Calculated properties

[DFT (LDA)] α-PbO, -0.8% [100] uniaxial strain (remark: without LO-TO splitting): highest zone-center phonon frequency = 445 cm⁻¹